First-principles data

[r2SCAN] La2NiSb (space group Pnma), +2% uniaxial strain along [001], other dimensions held: ⟨dNN⟩ = 2.732 angstrom, d_min(La–first shell) = 2.725 angstrom, distance from La to its farthest first-shell neighbor = 3.003 angstrom
[r2SCAN] intermetallic Ta5CoRu5Pt (space group Imm2, No. 44), +6.75% shear strain between [010] and [001]: ⟨dNN⟩ = 2.586 angstrom, d_min(Ru–first shell) = 2.537 angstrom, distance from Ru to its farthest first-shell neighbor = 3.165 angstrom
[r2SCAN] Ga5As2Bi3 (space group I-4m2, No. 119), on the lattice of Ga5As2Sb3: ⟨dNN⟩ = 2.560 angstrom, mean distance between the bismuth site and the 4 closest atoms = 2.649 angstrom
[HSE06+D3] C4H6N6O3 (space group C2/c), +2.4% biaxial strain in the (001) plane, other dimensions held: ⟨dNN⟩ = 1.144 angstrom, d_min(O–first shell) = 0.990 angstrom, distance from O to its farthest first-shell neighbor = 1.352 angstrom
[PBEsol] HfSnS2Se2, 2D sheet: ⟨dNN⟩ = 2.589 angstrom, thickness d from the bottommost to the topmost atom = 3.264 angstrom, a-axis lattice constant = 3.651 angstrom, b lattice parameter = 6.456 angstrom, mean distance between the hafnium site and the 6 closest atoms = 2.621 angstrom
[r2SCAN] AlIn3P2Sb2 (space group P3m1, No. 156), +1% biaxial strain in the (10-10) plane, other dimensions held: ⟨dNN⟩ = 2.605 angstrom, d_min(In–first shell) = 2.584 angstrom, distance from In to its farthest first-shell neighbor = 2.860 angstrom
[r2SCAN] zinc tin selenide (ZnSn2Se3) (space group I4/mmm, No. 139), on the lattice of CdSn2Se3: ⟨dNN⟩ = 2.598 angstrom, mean distance between the zinc site and the 6 closest atoms = 2.809 angstrom
[rev-vdW-DF2] GaB3N2As2 (space group P-6m2), on the lattice of AlB3N2As2: ⟨dNN⟩ = 2.026 angstrom, mean distance between the gallium site and the 5 closest atoms = 2.240 angstrom
[r2SCAN] lutetium scandium silicide (LuScSi) (space group I4/mmm, No. 139), -3% biaxial strain in the (001) plane, other dimensions held: ⟨dNN⟩ = 2.844 angstrom, d_min(Sc–first shell) = 2.833 angstrom, distance from Sc to its farthest first-shell neighbor = 2.853 angstrom
[r2SCAN] CdPbSSe (space group R-3m, No. 166), on the lattice of PbHgSSe: ⟨dNN⟩ = 2.886 angstrom, mean distance between the cadmium site and the 6 closest atoms = 2.841 angstrom
[HSE06] AlB4N5 (space group I-4m2, No. 119), -1.5% biaxial strain in the (100) plane, other dimensions held: ⟨dNN⟩ = 1.587 angstrom, d_min(N–first shell) = 1.560 angstrom, distance from N to its farthest first-shell neighbor = 1.583 angstrom
[HSE06] lead tin selenide (Pb7SnSe8) (space group Fm-3m, No. 225), +1% biaxial strain in the (001) plane, other dimensions held: ⟨dNN⟩ = 3.072 angstrom, d_min(Se–first shell) = 3.045 angstrom, distance from Se to its farthest first-shell neighbor = 3.137 angstrom
[PBEsol] intermetallic PtAgRu6 (space group P2/m, No. 10), on the lattice of CoAgRu6: ⟨dNN⟩ = 2.606 angstrom, mean distance between the platinum site and the 12 closest atoms = 2.701 angstrom
[HSE06+D3] cadmium indium sulfide (CdIn2S4) (space group R-3m, No. 166), on the lattice of CdBi2S4: ⟨dNN⟩ = 2.640 angstrom, mean distance between the indium site and the 6 closest atoms = 2.721 angstrom
[HSE06] ilmenite-type NbLiO3 (space group R-3, No. 148), +2.25% uniaxial strain along [1-100], other dimensions held: ⟨dNN⟩ = 1.934 angstrom, d_min(Nb–first shell) = 1.875 angstrom, distance from Nb to its farthest first-shell neighbor = 2.134 angstrom
[r2SCAN] K3Cd2F7 (space group I4/mmm), on the lattice of K3Zn2F7: ⟨dNN⟩ = 2.193 angstrom, mean distance between the cadmium site and the 6 closest atoms = 2.091 angstrom